Within r²SCAN on HSE06 geometries, Mg on the In site in c-indium oxide (charge 0, spin 1/2, on the In site with 6 O at a mean 2.19 Å, about C2 symmetry, nucleus: In with 6 O at 2.17 to 2.23 Å, 2.23 Å from the atom with the most spin, mean of 2 alike) (remark: a lower, rearranged state exists; the isotropic part lacks core polarization) is found to have an indium-115 isotropic HFC constant of -64.6 MHz and an axial hyperfine parameter b for indium-115 (with A∥ = a + 2b) of -1.60 MHz.
Within DD-PBE0 on HSE06 geometries, Tc on the Ga site in monoclinic IGZO (InGaZnO₄) in P2/m (Ga and Zn ordered in rows, charge +2, spin 1, about Cs symmetry, nucleus: In with 6 O at 2.15 to 2.31 Å, 3.67 Å from the atom with the most spin) (remark: the isotropic part lacks core polarization) is found to have an indium-115 isotropic HFC constant of 11.6 MHz and an axial hyperfine parameter b for indium-115 (with A∥ = a + 2b) of 1.87 MHz.